Crystal & Theory & Remark & Result \\
\hline
PtS(110) (P42/mmc)/Nb2O5(001) (C2/c) junction & r2SCAN+rVV10 & - & separation work 0.46 J m-2; minimum interfacial distance 2.04 Å; dipole-induced potential shift at the interface 0.11 eV \\
P212121 BaGeO3(001) on P63/mmc InGaO3(0001) & r2SCAN+rVV10 with HSE06 band edges & - & barrier height for holes going from the film to the substrate -0.02 eV; barrier height for electrons going from the substrate to the film 2.19 eV \\
CdSiAs2(110) (I-42d)/InGaP2(112) (P-4m2) [zincblende (110)] junction, coincidence cell 3 & r2SCAN+rVV10 with HSE06 band edges & not checked against measurements & barrier height for holes going from the film to the substrate 0.20 eV; barrier height for electrons going from the substrate to the film -0.13 eV \\
Zn0.375Cd0.625S0.4375Te0.5625/ZnTe on ZnTe(001) & HSE06 + spin-orbit coupling & - & barrier height for electrons going from the first layer to the second layer 0.870 eV; barrier height for holes going from the first layer to the second layer -0.333 eV; theoretical energy gap of the first layer 1.453 eV; theoretical energy gap of the second layer 1.989 eV \\
BaF2(110) (Fm-3m)/Ru(10-10) (P63/mmc) junction & r2SCAN+rVV10 & this method missed its lab check & optical dielectric constant of the film along the surface normal 2.30 \\
Pnma Sn2S3(001) on P-3m1 CaMg2As2(0001) & r2SCAN+rVV10 & - & separation work 0.49 J m-2; minimum interfacial distance 2.51 Å; dipole-induced potential shift at the interface 0.84 eV \\
TiPtGe(110) (F-43m) with an In(101) (I4/mmm) overlayer & r2SCAN+rVV10 with HSE06 band edges & this method failed a lab check: a barrier's change between two metals on one substrate & Schottky barrier to the conduction band 0.92 eV; Schottky barrier to the valence band 0.58 eV \\
Hf on AlGaN2(0001) & r2SCAN with HSE06 band edges & this method failed its lab check & Schottky barrier to the conduction band 1.23 eV; Schottky barrier to the valence band 2.96 eV \\
V3Ir on AlGaSb2(110) & r2SCAN meta-GGA & - & interface energy per unit area 0.94 J m-2 \\
GaN–amorphous Ta0.9Be0.1O2.35 interface & r2SCAN with hybrid band edges & a learned potential made the glass & barrier height for holes going from the semiconductor to the insulator 1.049 eV \\
PbTiO3(210) (P4mm)/SnSe(010) (Cmcm) junction & r2SCAN+rVV10 & - & separation work 0.73 J m-2; minimum interfacial distance 2.19 Å; dipole-induced potential shift at the interface -0.60 eV \\
PrPt2(111) (Fd-3m)/IrF3(01-12) (R-3c) junction & r2SCAN+rVV10 & this method failed a lab check: work of separation & separation work 3.12 J m-2 \\
Sr3Ti2O7(001) (I4/mmm) with a NbSb2(001) (C2/m) overlayer & r2SCAN+rVV10 with HSE06 band edges & this method failed a lab check: a barrier's change between two metals on one substrate & Schottky barrier to the conduction band -0.11 eV; Schottky barrier to the valence band 3.57 eV \\
LaSn3(110) (Pm-3m)/IrSb3(110) (Im-3) junction & r2SCAN+rVV10 & - & minimum interfacial distance 2.79 Å \\
Nb3Ni in contact with amorphous HfO2 & r2SCAN meta-GGA & a learned potential made the glass & metal work function after separation from the dielectric 3.928 eV; unrelaxed W_sep 2.905 J m-2 \\
GeTe(110) (Fm-3m)/La2Hf2O7(110) (Fd-3m) junction & r2SCAN+rVV10 & - & separation work 0.53 J m-2; minimum interfacial distance 1.83 Å; dipole-induced potential shift at the interface 1.18 eV \\